Simulation summary

At the r2SCAN meta-GGA level, orthorhombic perovskite CaZrO3 shows a degree of elongation of the equilibrium particle shape of 1.04, an equilibrium crystal shape (ECS) flatness of 1.01, a percentage of total facet area from the dominant form in the equilibrium morphology of 43 %, a mean surface energy of the equilibrium morphology of 1.36 J m-2, a formation energy E_f of 5 nm NPs of -3.455 eV/atom and a Wadell sphericity of the Wulff polyhedron of 0.939.